DFT results

## InCrCl6 (space group C2)
HSE06 results
computed least direct gap: 4.26 eV

## Dy6Ni2Sn (space group Immm)
r²SCAN results
plasma frequency: 1.71 eV
rms Fermi velocity: 1.81 ×10⁵ m/s
resistivity times mean free path: 33.6 ×10⁻¹⁶ Ω m²
lowest plasma frequency: 1.54 eV
highest plasma frequency: 1.80 eV
resistivity times mean free path along best axis: 29.7 ×10⁻¹⁶ Ω m²

## C22H28N2O4 (space group P-1, triclinic)
r2SCAN+rVV10 shifted to the HSE06 gap results
refractive index at 589 nm (at 23° from c): 1.53
refractive index at 589 nm (at 24° from b): 1.89
refractive index at 589 nm (at 34° from a): 2.01

## iron cobalt aluminum silicide Fe2Co4AlSi (space group R-3m, rhombohedral)
r²SCAN results
resistivity times mean free path along worst axis: 18.6 ×10⁻¹⁶ Ω m²
spin polarisation of current: 100 %

## Yb-Ni-In compound YbNiIn2 (space group Cmcm, orthorhombic)
r²SCAN results
shear modulus: 34.2 GPa
Young's modulus: 88.8 GPa
Poisson ratio: 0.30
density: 9.24 g/cm³
hydrostatic bulk modulus: 73.0 GPa
universal anisotropy index: 0.88

## Nd3FeGaS7 (space group P63)
r²SCAN results
mean Bader charge (Nd): 1.99 e
mean Bader charge (Fe): 1.07 e
mean Bader charge (Ga): 1.32 e
mean Bader charge (S): -1.19 e

## plutonium hafnium oxide Pu3HfO7 (space group Cmcm, orthorhombic)
HSE06 results
computed band gap: 0.9 eV

## OSc2Si2Y2 (space group I4/mmm, tetragonal)
r²SCAN results
mean Bader charge (Y): 1.59 e
mean Bader charge (Sc): 1.53 e
mean Bader charge (Si): -2.37 e
mean Bader charge (O): -1.50 e

## Sm-Ni-In compound SmNi9In2 (space group P4/mbm, tetragonal)
r²SCAN results
formation energy: -0.2 eV per atom

## SrPtGa2 (space group Cmcm)
r²SCAN results
computed band gap: 0.0 eV

## neodymium palladium antimonide NdPdSb2 (space group P4/nmm, tetragonal)
r²SCAN results
plasma frequency: 3.93 eV
rms Fermi velocity: 4.88 ×10⁵ m/s
resistivity times mean free path: 17.8 ×10⁻¹⁶ Ω m²
lowest plasma frequency: 2.33 eV
highest plasma frequency: 4.52 eV
resistivity times mean free path along best axis: 13.7 ×10⁻¹⁶ Ω m²

## YNi6As4 (space group P-6m2)
r²SCAN results
plasma frequency: 3.37 eV
rms Fermi velocity: 3.76 ×10⁵ m/s
resistivity times mean free path: 17.3 ×10⁻¹⁶ Ω m²
lowest plasma frequency: 2.96 eV
highest plasma frequency: 4.06 eV
resistivity times mean free path along best axis: 12.3 ×10⁻¹⁶ Ω m²

## TaNb2O6 (space group P42/mnm)
r²SCAN results
bulk modulus: 243 GPa

## copper platinum chromium oxide CuPtCrO6 (space group P-31c, trigonal)
r²SCAN results
formation energy: -1.0 eV per atom

## Cs2NaTlCl4 (space group P2/m)
r2SCAN+rVV10 results
hole mass (at 4° from a): 1.3 m_e
hole mass (along b): 2.0 m_e
hole mass (at 4° from the normal to the ab plane): 2.4 m_e

## KPbBiCl6 (space group P-31c)
r2SCAN+rVV10 results
mean Bader basin volume (K): 21.8 Å³
mean Bader basin volume (Pb): 24.5 Å³
mean Bader basin volume (Bi): 20.3 Å³
mean Bader basin volume (Cl): 36.3 Å³

## sodium lithium gallium phosphide Na2LiGaP2 (space group Cmce, orthorhombic)
r²SCAN results
mean electron effective mass: 0.85 electron masses

## AsPO5 (space group C2/c)
r²SCAN results
bulk modulus: 135 GPa

## Mg-Pd-Zn compound Mg6PdZn (space group I4/mmm, tetragonal)
r²SCAN results
elastic constant (C11): 107 GPa
elastic constant (C12): 15.1 GPa
elastic constant (C13): 45.8 GPa
elastic constant (C33): 50.1 GPa
elastic constant (C44): 51.7 GPa
elastic constant (C66): 18.9 GPa

## Ti-Ag-Sn compound Ti6AgSn (space group P-6m2, hexagonal)
r²SCAN results
electrons per atom (filled shells, Sn 5p): 3.3
band centre from the Fermi level (filled shells, Sn 5p): -3.13 eV

## Rb2Sn(IO3)6 (space group R-3)
r²SCAN results
mean Bader basin volume (Rb): 24.9 Å³
mean Bader basin volume (Sn): 9.8 Å³
mean Bader basin volume (I): 16.8 Å³
mean Bader basin volume (O): 15.7 Å³

## Ni-Al compound Ni2Al (space group Pnma, orthorhombic)
r²SCAN results
interband ε2 (3 eV): 8.2
interband ε2 (5 eV): 11

## CaO8Sb2V (space group Cmmm, orthorhombic)
r2SCAN+U results
computed least direct gap: 0.95 eV
computed band gap with spin-orbit coupling: 0.81 eV

## AuGeTe (space group Pca2_1, orthorhombic)
r²SCAN results
electrons per atom (filled shells, Au 5d): 9.5
band centre from the Fermi level (filled shells, Au 5d): -5.26 eV
electrons per atom (filled shells, Ge 4s): 1.7
band centre from the Fermi level (filled shells, Ge 4s): -8.19 eV
electrons per atom (filled shells, Ge 4p): 2.5
band centre from the Fermi level (filled shells, Ge 4p): -3.66 eV

## As2Pd4SbSr (space group P4/mmm, tetragonal)
r²SCAN results
formation energy: -0.7 eV per atom

## barium ruthenium silicide BaRu2Si2 (space group Fddd, orthorhombic)
r²SCAN results
resistivity times mean free path along worst axis: 76.8 ×10⁻¹⁶ Ω m²

## BaAuScTe3 (space group C2/m)
r2SCAN+rVV10 results
mean Bader basin volume (Ba): 27.2 Å³
mean Bader basin volume (Au): 27.9 Å³
mean Bader basin volume (Sc): 12.2 Å³
mean Bader basin volume (Te): 39.1 Å³

## Na2SeO4 (space group Fddd)
HSE06 results
computed least direct gap: 5.72 eV
computed band gap with spin-orbit coupling: 5.65 eV

## Hg2(H2S)(SH) (space group P1)
r2SCAN+rVV10 results
states at the Fermi level: 0.068 per eV per atom

## Ag2GeHgTe4 (space group I-4, tetragonal)
r2SCAN+rVV10 results
shear modulus: 13.5 GPa
Young's modulus: 37.0 GPa
Poisson ratio: 0.37
density: 6.55 g/cm³
hydrostatic bulk modulus: 46.4 GPa
universal anisotropy index: 0.97

## yttrium scandium aluminum silicide YScAl3Si2 (space group Cm, monoclinic)
r²SCAN results
remark: metallic, and in good metals electrons carry most of the heat
bulk over shear modulus: 1.33
longitudinal sound speed: 7.36 km/s
transverse sound speed: 4.51 km/s
mean sound speed: 4.98 km/s
Debye temperature: 565 K
minimum lattice thermal conductivity: 1.3 W/(m K)

## Ca-Ag-Zn-In compound Ca2Ag3Zn4In (space group P-4m2, tetragonal)
r²SCAN results
mean Bader charge (Ca): 1.43 e
mean Bader charge (Ag): -0.75 e
mean Bader charge (Zn): -0.13 e
mean Bader charge (In): -0.07 e